First-principles data

r²SCAN gives MnCo<sub>2</sub>Ir [Cmcm] a formation energy from the elements of -0.14 eV atom⁻¹.
r2SCAN+U gives InTiF<sub>4</sub> [P2<sub>1</sub>] a formation energy from the elements of -3.05 eV atom⁻¹.
r²SCAN predicts that Nb<sub>3</sub>CrFe<sub>3</sub>Co<sub>3</sub>Ge<sub>2</sub> [P3m1] has a formation energy from the elements of -0.17 eV atom⁻¹.
r2SCAN+rVV10 predicts that Mg<sub>2</sub>SnS<sub>4</sub> [I-42d] has a formation energy from the elements of -1.14 eV atom⁻¹.
r2SCAN+rVV10 predicts that Y2RuO5(O2) [P-1] has a formation energy from the elements of -2.38 eV atom⁻¹.
r2SCAN+rVV10 gives CuC<sub>5</sub> [R-3m] a formation energy from the elements of 0.15 eV atom⁻¹.
r²SCAN gives La3O4F [R-3m] a formation energy from the elements of -3.70 eV atom⁻¹.
r²SCAN predicts that CaCoCrWSe<sub>6</sub> [P1] has a formation energy from the elements of -0.86 eV atom⁻¹.
r²SCAN gives CrIrSi<sub>2</sub> [P2<sub>1</sub>/c] a formation energy from the elements of -0.44 eV atom⁻¹.
PBEsol predicts that VSn<sub>2</sub> [Fddd] has a formation energy from the elements of -0.11 eV atom⁻¹.
r2SCAN+rVV10 predicts that ScB3S6 [Pa-3] has a formation energy from the elements of -0.83 eV atom⁻¹.
r²SCAN gives NaMn<sub>2</sub>Ge<sub>2</sub> [I4/mmm] a formation energy from the elements of -0.17 eV atom⁻¹.
r²SCAN gives Zn2In2NbN5 [C2] a formation energy from the elements of -0.38 eV atom⁻¹.
r²SCAN predicts that Hf<sub>7</sub>Si [Fmmm] has a formation energy from the elements of -0.25 eV atom⁻¹.
r²SCAN predicts that Mo<sub>6</sub>AgC [R-3] has a formation energy from the elements of 0.28 eV atom⁻¹.
r2SCAN+rVV10 predicts that LaIrGe [P4/nmm] has a formation energy from the elements of -0.87 eV atom⁻¹.